Computed values

Compound	Symmetry	System	Method	Remark	Result
Ta2NbAsP2	Amm2	-	HSE12s	-	V/N 16.1 Å³/atom
RbY2InS4	P-6m2	under biaxial strain of +2% in the (11-20) plane	DFT (PBEsol)	-	total (electronic + ionic) dielectric constant 19.0
Al7P3As4	R3m	-	r2SCAN meta-GGA	-	V/N 21.9 Å³/atom
BaSn2Te3	P-3m1	-	AM05	without LO-TO splitting	highest Γ-point phonon frequency 135 1/cm
Mg6Hf2ZrIn3	C2/m	-	r²SCAN+SOC	doubtful: it includes the strain energy of another functional's geometry	Mg2HfIn–Mg2ZrIn mixing energy (P4/mmm endmembers as reference) 0.027 meV/atom
Ge3C	P3m1	-	r2SCAN meta-GGA	-	density of states N(E) averaged over approximately EF ± 0.2 eV 0.147 states/eV per atom; avg. Fermi velocity vF 4.293 10⁵ m/s
Ga3Al2Bi3Sb2	C2	under biaxial strain of +1.6% in the (001) plane	r2SCAN meta-GGA	-	min. optical phonon freq. at Γ (imag. as negative) 55.04 1/cm
CuPS3	P42/mnm	+2.4% uniaxial strain along [001]	DFT (PBEsol)	-	min. optical phonon freq. at Γ (imag. as negative) 39.18 1/cm